Within r2SCAN, the Co_Si defect in Pd2Si (space group P-62m) (lowest-energy inequivalent site, rich limits bounded by the elemental phases or spontaneous vacancy formation, competing compounds not considered) (remark: not checked against measurements) is found to have a solution energy (Pd-rich, Co from bulk Co) of -0.03 eV and a solution energy (Si-rich, Co from bulk Co) of 2.05 eV. Within r2SCAN+rVV10 on rescaled r2SCAN geometries, the V_Si–Br complex in Mo3Si (space group Pm-3n) (Br coordinated by 12 Mo, vacancy formation energy included, Br referenced to Br2 gas and removed Si to elemental Si) (remark: not checked against measurements) is found to have a solution energy (without zero-point energy) of 5.42 eV and a solution energy (with zero-point energy from r2SCAN) of 5.43 eV. interstitial Rh in amorphous Y2Si2O7 (charge q = +1, EF − E_VBM = Eg/2, mean of the per-cell minimum-energy sites) was studied in PBEsol on r2SCAN geometries (remark: not checked against measurements; a learned potential made the glass), where its solution energy (against bulk Rh) equals 2.57 eV and its solution energy (against a free Rh atom) equals -4.11 eV. The Cr_Si defect in RuSi (space group Pm-3m) was studied in PBEsol on r2SCAN geometries (remark: not checked against measurements), where its solution energy (against bulk Cr and bulk Si) equals 1.26 eV.